Computed values

[HSE06] In vacancy in the interface region of HfO2 on In-terminated InAs(001), 6.7 Å into the InAs from interface 2, the lower cation-terminated (001) face of InAs against HfO2, at a site bonded to 4 As (remark: one site in one model; a metastable level; a broken-symmetry spin state; this method missed its lab check): energy of the -1/-2 transition level relative to the valence-band edge of InAs = 0.21 eV, E_CBM(InAs) − ε(-1/-2) = 0.03 eV, (-1/-2) charge transition level above the VBM of amorphous HfO2 = 2.29 eV, EC − Et (-1/-2, a-HfO2) = 3.26 eV